First-principles data

When orthorhombic ordered Mg0.25Hg0.5Zn0.25Te (Pmm2, #25) is calculated with r²SCAN, the effective mass of electrons is 0.07 m_0.
We ran DFT-LDA on AlPt2Zn2Ga2 (R-3m) (on the lattice of MgPt2Zn2Ga2) and found that its electronic density of states near the Fermi level (within about 0.2 eV) is 0.336 states/eV per atom.
When hexagonal LuIr2Al3 intermetallic (P6/mmm, #191) is calculated with GGA-PBEsol, the cell volume per atom is 17 Å³/atom.
When orthorhombic ruthenium carbide Ru2C (Pnnm, #58) (lattice fixed to that of Co2C) is calculated with r²SCAN (remark: without LO-TO splitting), the highest optical phonon frequency at Γ is 958 cm⁻¹.
We ran r²SCAN on rhombohedral ordered Sc0.2In0.6Al0.2N (R3m, #160) and found that its formation enthalpy is -0.7 eV atom⁻¹.
When trigonal Ti3S2Te4 (P3m1, #156) is calculated with r²SCAN+rVV10, the calculated energy band gap is 0.0 eV.
When cubic PdCu4Bi intermetallic (F-43m, #216) is calculated with GGA-PBEsol, the wavenumber of the lowest-lying optical phonon at the Brillouin zone centre (negative if imaginary) is 67.56 cm⁻¹.
When orthorhombic silicon disulfide (Ibam, #72) (-0.75% [010] uniaxial strain) is calculated with HSE06+D3(BJ), the calculated energy band gap is 3.9 eV.
We ran SOGGA on Ca2HgP2 (I4/mmm) and found that its elastic stiffness constant C11 is 80.41 GPa, its elastic stiffness constant C12 is 33.70 GPa, its elastic stiffness constant C13 is 5.40 GPa, its elastic stiffness constant C33 is 112.2 GPa and its elastic stiffness constant C44 is -1.30 GPa.
We ran r²SCAN on Sc2TaNbO8 (P2) and found that its wavenumber of the lowest-lying optical phonon at the Brillouin zone centre (negative if imaginary) is 128.2 cm⁻¹, its orientationally averaged electronic relative permittivity εr,∞ is 4.822 and its zero-frequency electronic refractive index (directional average) is 2.196.
When tetragonal CuRh2Pt intermetallic (I4/mmm, #139) is calculated with r²SCAN+SOC, the cell volume per atom is 14 Å³/atom.
When tetragonal ordered Ti4FeZn0.5Cd0.5 (I4/mmm, #139) (+1.5% [001] uniaxial strain) is calculated with PET-OMat-S (machine-learned potential), the wavenumber of the lowest-lying optical phonon at the Brillouin zone centre (negative if imaginary) is 98.18 cm⁻¹.
We ran DFT-LDA on triclinic AlScZnSSe3 (P1, #1) and found that its formation enthalpy is -1.1 eV atom⁻¹.
We ran r²SCAN on monoclinic CdMg2TeSe2 (Cc, #9) and found that its effective mass of electrons is 0.19 m_0.
We ran GGA-PBEsol on rhombohedral lead rhenium fluoride PbReF6 (R-3, #148) and found that its wavenumber of the lowest-lying optical phonon at the Brillouin zone centre (negative if imaginary) is 71.33 cm⁻¹.
We ran WC on VFe2Al (Fm-3m) and found that its formation enthalpy is -0.5 eV atom⁻¹.
We ran GGA-PBEsol on orthorhombic Ru3CoNi2 intermetallic (Pmmm, #47) (lattice fixed to that of Fe3CoNi2) and found that its total magnetic moment per atom is 0.2 Bohr magnetons per atom.
When rhombohedral Ba3Sb2O8 (R-3m, #166) (-1.2% equibiaxial strain in (0001)) is calculated with r²SCAN+rVV10, the total energy per atom referenced to zero strain is 1.780 meV/atom and the half-trace of the in-plane stress tensor (compression negative) is -1.411 GPa.
We ran PBE0 on scheelite-type YVO4 (I41/a) (+2% uniaxial strain along [001]) and found that its calculated lowest direct band-gap energy E_dir is 5.172 eV. In experiments on unstrained YVO4 (I41/amd), the band gap is 3.5 eV (host of activated phosphor).
When monoclinic ordered Ba2SeBr0.5Cl1.5 (Cm, #8) (lattice fixed to that of Sr4Se2BrCl3) is calculated with HSE, the calculated lowest direct band-gap energy E_dir is 3.894 eV.
When orthorhombic Sn3OsFe2Nb3Li3 (Imm2, #44) is calculated with mBEEF (remark: doubtful), the mh* (harmonic average over directions) is 0.754 m_0.
When GeHfO3 (P21/m) is calculated with GGA-PBEsol, the calculated lowest direct band-gap energy E_dir is 2.506 eV.
When monoclinic ordered Cs0.2Rb0.8F (C2/m, #12) is calculated with GGA-PBEsol, the static dielectric constant κ is 8.
We ran optB88-vdW on chalcopyrite ZnSiSb2 (+0.5% equibiaxial strain in (100)) and found that its total energy per atom referenced to zero strain is 0.328 meV/atom and its half-trace of the in-plane stress tensor (compression negative) is 0.391 GPa.